Computed values

LAK predicts that carborundum in P6̄m2 (+2% axial strain along [11̄00] at fixed cross-section) has an electron effective mass m* of 0.45 m0. Measurements on unstrained SiC (α, P63mc) find an electron mass of 0.6 m_e (averaged effective mass).

SCAN predicts that Y3Ga2Al3N8 in Pm has an electron effective mass m* of 0.26 m0.

DFT-PBE gives MgZn₅O₆ in P3̄m1 (under uniaxial strain of -1% in the [112̄0] direction) an electron effective mass m* of 0.20 m0.

AM05 gives GeSi₂O₆ in C2 (+1.5% (100) biaxial strain) an electron effective mass m* of 0.56 m0.

DFT-PBEsol predicts that Rb₆ClBr₅ in C2/m (+1% (100) biaxial strain, out-of-plane dimension fixed) has an electron effective mass m* of 0.32 m0.

optB88-vdW gives berlinite aluminium orthophosphate an electron effective mass m* of 0.54 m0.

DFT (r2SCAN) gives SiO2 in P6222 (+1.5% uniaxial strain along [1-100]) an electron effective mass m* of 0.52 m0. Experiment gives SiO2 (amorphous) an electron mass of 0.5 m_e (film, tunnelling effective mass, thermally grown thin oxide, Fowler-Nordheim tunnelling).

DFT-PBEsol predicts that sillimanite (Al₂SiO₅) (+3% (100) biaxial strain, out-of-plane dimension fixed) has an electron effective mass m* of 0.40 m0.